DFT results

Ga3AlPAs3 (Pmm2), +0.75% uniaxial strain along [010] by r2SCAN meta-GGA -> cell parameter a 3.975 Å, b 4.006 Å, c-axis lattice parameter 11.18 Å, calculated density 4.591 g/cm^3, ⟨d$_{NN}$⟩ 2.427 Å, shortest As–neighbor distance in the first coordination shell 2.446 Å
Au$_4$PdCa (Amm2, No. 38) by DFT (PBEsol) -> cell parameter a 4.542 Å, b 5.459 Å, c-axis lattice parameter 9.481 Å, calculated density 13.20 g/cm^3, ⟨d$_{NN}$⟩ 2.804 Å, average distance from Ca to its 18 nearest neighbors 3.421 Å
ZnHg$_2$CdS$_4$ (Cm, No. 8), uniaxially strained by -1% along [100] by HSE06 hybrid DFT -> cell parameter a 13.45 Å, b 4.086 Å, c-axis lattice parameter 7.117 Å, calculated density 6.087 g/cm^3, ⟨d$_{NN}$⟩ 2.449 Å, shortest Cd–neighbor distance in the first coordination shell 2.519 Å
BiCdRbF$_6$ (P312, No. 149) by r2SCAN meta-GGA -> cell parameter a 6.133 Å, calculated density 4.656 g/cm^3, ⟨d$_{NN}$⟩ 2.314 Å